1. Rb2NaFeBr6 in Fm-3m: HSE06 (remark: not the ground state) theoretical band gap 2.2 eV
2. La4NbAs2Te in P2/m: r2SCAN+SOC theoretical band gap 0.0 eV